{"formula": "orthorhombic Ti3Ga5", "sg": "Pmmm", "case": "neutral Ga vacancy (site 1 of 4), Ga-rich case, periodic cell with 32 atoms", "xc": "r2SCAN+SOC", "remark": "doubtful: it includes the strain energy of another functional's geometry", "E_f [eV]": 1.03}